{"compound": "InBPSb", "space_group": "P3m1", "method": "HSE06", "elastic stiffness constant C44 [GPa]": 38.82, "Poisson's ratio (Hill)": 0.224, "longitudinal sound speed in the polycrystalline material [km/s]": 5.262, "polycrystalline transverse sound velocity [km/s]": 3.140, "ΘD (elastic) [K]": 371.4}